Simulation summary

r²SCAN+U predicts that Cs3FeI3Br2F (space group Pc) has a volume per atom of 40.9 A^3/atom.

DFT (r2SCAN) predicts that CuMoO3 (space group P-1) has a volume per atom of 11.5 A^3/atom.

r²SCAN+rVV10 predicts that Bi2CoTe5 (space group P-3m1) has a volume per atom of 29.7 A^3/atom.

DFT (r2SCAN) gives ordered FeGe0.2Si0.8 (space group P2_12_12_1) a volume per atom of 11.3 A^3/atom.

DFT (r2SCAN) gives Sr8ScAl3Ru4O24 (space group Pm-3m) a volume per atom of 11.7 A^3/atom.

r²SCANh gives Ba2InPaO6 (space group I4/m) a volume per atom of 15.9 A^3/atom.

DFT (r2SCAN) predicts that NiPt2Cd (space group P4/mmm) has a volume per atom of 15.1 A^3/atom.

DFT (r2SCAN) predicts that Au2Al3Si5 (space group P2/c) has a volume per atom of 19.3 A^3/atom.

DFT (r2SCAN) predicts that NiTi2V2N3 (space group P2_1/m) has a volume per atom of 10.0 A^3/atom.

DFT (r2SCAN) predicts that CuPt2ScO6 (space group Cm) has a volume per atom of 11.2 A^3/atom.

DFT (r2SCAN) gives ZrMo2O5 (space group C2/c) a volume per atom of 11.5 A^3/atom.

DFT (r2SCAN) gives AlGe4 (space group P-1) a volume per atom of 22.5 A^3/atom.

r²SCAN+U+rVV10 predicts that InCrBr7 (space group P-1) has a volume per atom of 29.2 A^3/atom.

hybrid DFT (HSE06) predicts that Ba4Mo2TcO12 (space group R-3m) has a volume per atom of 13.8 A^3/atom.

r²SCAN+rVV10 gives AgAu5Se3 (space group C2/c) a volume per atom of 21.2 A^3/atom.

DFT (r2SCAN) gives Li2Cu4AlAsCl (space group P4/nmm) a volume per atom of 14.5 A^3/atom.